DFT results

With r2SCAN, we obtain for the (1 1 1) face of AuCu3-type TmIn3 (remark: on (111), O next to Tm, H to In and Tm) a H2O dissociation barrier relative to the adsorbed molecule at the r2SCAN level of 0.76 eV, an adsorption energy ΔE_ads of H2O dissociated into neighboring fragments, calculated with r2SCAN of -0.93 eV and a TS energy for H2O bond scission calculated with the r2SCAN meta-GGA of -0.093 eV.

Calculations on the point defect H_i in WZ InAs with the study of a defect (r2SCAN+rVV10, against HSE06's band edges) yield an E_form (mid-gap Fermi level, growth conditions favoring the defect) of 1.51 eV.

With r2SCAN, we obtain for tetragonal Lu2CoAl4Si2 (I4/mmm, No. 139) a formation energy per atom of -0.6 eV/atom.

Calculations on CsAgSn3 (I4mm) with r2SCAN yield a modulus of rigidity of 16 GPa and a Young's modulus of 42 GPa.